| compound | case | method | remark | BE(Hf 4f7/2) relative to E_vac of the surface prior to adsorption (single-line experimental calibration) [eV] |
|---|---|---|---|---|
| fluorinated monoclinic HfO2(-111), with 18.3 F per nm² | surface Hf atom (bonded to 4 F and 4 O; 2.2 Å below the adsorbate-free surface's top heavy atom) beside intact adsorbed AsH3, coverage 0.76 per nm² | HSE06 ΔSCF on r²SCAN+rVV10 geometries | its lab check passed, but had no case like this; the surface is metastable, as it has a lower form; its calibration, in a metal, may not carry over; a bond of the surface opens; less sure for a transition metal in a compound | 24.92 |